{"formula": "NbSiC2", "sg": "P3m1", "xc": "SCAN", "remark": "doubtful: it includes the strain energy of another functional's geometry", "energy of formation [eV per atom]": -0.04}
{"formula": "Lu3Fe6Ni2Tl", "sg": "P63/mmc, hexagonal", "xc": "PBE", "energy of formation [eV per atom]": -0.07}